Computed values

With r2SCAN+rVV10, we obtain for tricarbonyl(trimethylenemethane)ruthenium adsorbed on a full inhibitor layer of butylphosphonic acid (bound by BuPO3H2 + OH* → PC4H10O3* + H2O; 0.7 per nm²) on methyl-terminated amorphous SiO2 with residual OH (2.8 Si-CH3 and 1.4 OH per nm²), a model of SiOCH (A = 1.45 nm² per cell) (remark: one patch of a glass that a learned potential made; the slab may have a lower form) a d_min(H_molecule–O_surface) of 2.39 angstrom, a height of the precursor Ru atom above the topmost heavy atom of the undisturbed layer of 0.7 angstrom and a Q_Bader(adsorbate) of -0.02 e.